{"compound": "Rb2K3TcO6", "space_group": "#12", "method": "DFT-r2SCAN", "CBM effective mass [m0]": 2.20}
{"compound": "Cs2RaI4", "space_group": "#12", "method": "r2SCAN+rVV10", "CBM effective mass [m0]": 0.60}
{"compound": "Cs2Ca3(SO4)4", "space_group": "#14", "method": "DFT-r2SCAN", "CBM effective mass [m0]": 0.55}
{"compound": "C3H9B3Cl9N3Si3", "space_group": "#161", "method": "r2SCAN+rVV10", "CBM effective mass [m0]": 0.78}